Simulation summary

compound & symmetry & case & functional & result \\
\hline
Eu2HoTaO6 & P21/c & 151Eu Mössbauer spectrum & r²SCAN & isomer shift against EuF3 (Eu) -12.2 mm/s; quadrupole coupling (Eu) -13.34 mm/s; field gradient Vzz (Eu) -10.6 ×10²¹ V/m²; field gradient's asymmetry (Eu) 0.14 \\
HfIr2Au & P4/mmm & - & r²SCAN & unscreened plasma energy of free electrons 4.37 eV; least unscreened plasma energy over polarisations 3.96 eV; lowest plasmon 13.68 eV; sunlight absorbed by an opaque piece 45 %; daylight through a 10 nm film 18 %; width of hyperbolic range 0.00 eV \\
Rb₃Ag(SeO₄)₂ & P3̄m1 & - & r²SCAN & mean Bader basin volume (Rb) 24.9 Å³; mean Bader basin volume (Ag) 18.5 Å³; mean Bader basin volume (Se) 8.4 Å³; mean Bader basin volume (O) 16.9 Å³ \\
Y₃ZnSn₂ & Pnma & - & r²SCAN & formation energy -0.74 eV/atom \\
LuPdGa & Pnma & - & r²SCAN & colour CIELAB (L*) 80; colour CIELAB (a*) 1; colour CIELAB (b*) 15; colour CIELAB (C*) 15 \\
La3Pt2Cu4 & C2/m & - & r²SCAN & electrons per atom (filled shells, Cu 3d) 9.7; band centre from the Fermi level (filled shells, Cu 3d) -3.03 eV \\
Mg4VN4 & P-1 & - & r²SCAN & distance to the next valence band of its spin 0.02 eV \\
Fe₄Te₃Se & Cmm2 & - & r2SCAN+rVV10 & volume 24.1 Å³/atom \\